Simulation summary

DFT (r2SCAN) gives self-trapped holes (a peroxide at charge +2) in amorphous In-Ga-Zn oxide (In:Ga:Zn = 1:4:1) (n-type limit (EF at the CBM), versus the ideal film) (remark: a learned potential made the glass; not checked against measurements, and a related check on crystals missed) a site-to-site standard deviation of the formation energy with EF at the valence band maximum, q = +2 of 0.47 eV.